First-principles data

La3Y3Li3Mg2Al (Imm2) by r²SCAN => density of electronic states g(E) within roughly 0.4 eV on either side of the Fermi level 1.066 states/eV per atom
Ag-Pd-Pt compound AgPd₂Pt₅ (No. 38) by GGA-PBEsol => crystal density 17.81 g/cc, nearest-neighbor distance averaged over all atoms 2.714 Å, unit-cell edge length a 4.617 Å, cell length b 5.477 Å, lattice constant c 9.558 Å, mean bond length at the Ag site for 12-fold coordination 2.782 Å
Ga3 Ir3 Li1 Mg2 Ni3 (No. 44) by r²SCAN => volume 13.0 A^3/atom
V-Ta compound V₂Ta₃ (No. 166), on the lattice of V2Mo3 by GGA-PBEsol => out-of-plane (c-axis) ρλ product 4.962 10⁻¹⁶ Ω m²
Ge1 Hg2 P4 Pb1 (No. 82) by GGA-PBEsol => polycrystalline shear modulus in the Voigt-Reuss-Hill approximation 30.02 GPa, polycrystalline Young's modulus (Hill) 78.12 GPa, elastic stiffness coefficient c11 91.49 GPa, elastic stiffness coefficient c12 52.46 GPa, elastic stiffness coefficient c13 52.94 GPa, elastic stiffness coefficient c33 89.54 GPa
Ag2 Ba2 Bi2 S1 Se5 (No. 6) by GGA-PBEsol => volume 27.6 A^3/atom
MgCd2HgTe4 (P-42m) by SCAN+rVV10 => volume 34.0 A^3/atom
LuSi (Cmcm) by HSE06 => volume 20.1 A^3/atom
Mg2ScTi3C2Sn2 (Fmmm) by SevenNet-0 (machine-learned potential) => volume 16.4 A^3/atom
Hg2SSe (P63mc) by GGA-PBEsol => calculated band gap 0.00 eV
Sc-Rh-Ni compound ScRhNi₂ (No. 123) by GGA-PBEsol => elastic stiffness coefficient c12 150.1 GPa, elastic stiffness coefficient c13 142.1 GPa, elastic stiffness coefficient c33 239.8 GPa, elastic stiffness coefficient c44 113.6 GPa, largest local spin magnetic moment μ_spin 0.309 μB, Poisson's ratio (Voigt–Reuss–Hill average) 0.305
Zn₃In₂Se₆ (zinc indium selenide) (No. 146) by N12 (remark: doubtful) => orientationally averaged electronic relative permittivity εr,∞ 7.569, zero-frequency electronic refractive index (directional average) 2.751
Ru-Cu-Al compound RuCuAl₂ (No. 225) by r2SCAN+SOC => density of electronic states g(E) within roughly 0.2 eV on either side of the Fermi level 0.376 states/eV per atom
La-Au-Sn compound LaAuSn (No. 186), +2% biaxial strain in the (0001) plane, other dimensions held by r²SCAN => softest optical mode frequency at q = 0 (negative if unstable) 45.41 cm^-1
MgLaCu₂Ge₂ (magnesium lanthanum copper germanide) (No. 164) by r²SCAN => out-of-plane (c-axis) ρλ product 14.81 10⁻¹⁶ Ω m²
CsInO₂ (cesium indium oxide) (No. 166) by r²SCAN => highest Γ-point phonon frequency of the simulation cell 462.8 cm^-1
rock salt HfC (No. 225), +1.5% uniaxial strain along [110] by HSE06 (remark: without LO-TO splitting) => highest Γ-point phonon frequency 432 cm^-1
L12 Mn3Ge (Pm-3m), -1% biaxial strain in the (001) plane by PET-OMat-S (machine-learned potential) => volume 12.1 A^3/atom
Ag1 Au2 Mg2 Zn1 Zr2 (No. 115) by GGA-PBEsol => ΔEf -0.45 eV atom⁻¹
Rb2KTcO4 (I-4), at 5 GPa by GGA-PBEsol => softest optical mode frequency at q = 0 (negative if unstable) 80.65 cm^-1
Ba₃SrGa₄Si₄ (barium strontium gallium silicide) (No. 187), -0.75% uniaxial strain along [0001] by HISS => density of electronic states g(E) within roughly 0.4 eV on either side of the Fermi level 0.339 states/eV per atom, strain energy Es 0.438 meV/atom, uniaxial stress (tension positive) -0.646 GPa
Sc-Ru-In compound Sc₂RuIn (No. 123), at 3 GPa by PET-OMAD-S (machine-learned potential) => softest optical mode frequency at q = 0 (negative if unstable) 119.0 cm^-1
VPbO₂ (vanadium lead oxide) (No. 166), +1% uniaxial strain along [1-100] by HSE06 => net magnetization 0.49 μB/atom
Be4 S1 Se3 (No. 38) by PET-OMAD-S (machine-learned potential) => highest Γ-point phonon frequency of the simulation cell 583.6 cm^-1, alloy formation enthalpy from the P42/mnm parent compounds BeS and BeSe 10.22 meV/atom
Al1 As5 B4 (No. 160) by PET-MAD-S 1.6 (machine-learned potential) => elastic stiffness coefficient c44 78.17 GPa, Poisson's ratio (Voigt–Reuss–Hill average) 0.183, estimated Vickers hardness (empirical correlation) 13.24 GPa, polycrystalline longitudinal sound velocity 6.847 km/s, polycrystalline transverse sound velocity 4.267 km/s, ΘD (elastic) 563.5 K
MgBiO₃ (magnesium bismuth oxide) (No. 148), +2% biaxial strain in the (10-10) plane by GGA-PBEsol => softest optical mode frequency at q = 0 (negative if unstable) 95.68 cm^-1
Ir3Ga (I4/mcm) by GGA-PBEsol => ΔEf -0.10 eV atom⁻¹
Ba2 Ge3 Mg4 Si1 Sr2 (No. 107) by optB86b-vdW => density of electronic states g(E) within roughly 0.4 eV on either side of the Fermi level 0.155 states/eV per atom
Pt-Rh compound Pt₂Rh (No. 139) by GGA-PBEsol => volume 14.5 A^3/atom
Al5 As4 In2 P3 (No. 160), -0.5% biaxial strain in the (0001) plane by r²SCAN => softest optical mode frequency at q = 0 (negative if unstable) 35.27 cm^-1, orientationally averaged electronic relative permittivity εr,∞ 8.470, zero-frequency electronic refractive index (directional average) 2.910
TaMoN (tantalum molybdenum nitride) (No. 129) by r²SCAN => density of electronic states g(E) within roughly 0.2 eV on either side of the Fermi level 0.255 states/eV per atom, orientationally averaged unscreened plasma frequency 5.530 eV, ħω_p,ab 6.616 eV, c-axis Drude plasma frequency 2.053 eV, orientation-averaged ρλ product 13.20 10⁻¹⁶ Ω m², product of resistivity and electron mean free path in the ab plane 9.297 10⁻¹⁶ Ω m²
Rb₃LuCl₆ (rubidium lutetium chloride) (No. 148) by GGA-PBEsol (remark: doubtful: two programs disagree under PBEsol) => calculated min. direct gap 5.168 eV